First-principles data

[rVV10] trigonal ZrW3Se7Te (space group P3m1) (remark: without LO-TO splitting): highest-frequency Γ mode without LO–TO splitting = 280 cm-1
[r²SCAN] monoclinic HfSiGe2O8 (space group C2/m): D_calc = 6.880 g/cm^3, average distance from each atom to its closest neighbor = 1.843 angstrom, a-axis lattice constant = 8.776 angstrom, cell parameter along the b axis = 5.899 angstrom, c-axis lattice parameter = 4.476 angstrom, ∠(a, c) of the conventional cell = 91.74 °
[MACE-MPA-0 (machine-learned potential)] monoclinic SnZrSi2O7 (space group C2) (remark: without LO-TO splitting): highest-frequency Γ mode without LO–TO splitting = 976 cm-1
[rMS-RPBEl] cubic ZrMoZn4 (space group F-43m), biaxially strained by +1% in the (111) plane: near-Fermi-level density of states (DOS, window half-width ≈ 0.2 eV) = 0.464 states/eV per atom, E_strained − E_unstrained = 1.638 meV atom⁻¹, avg. in-plane stress (+ = tension) = 2.551 GPa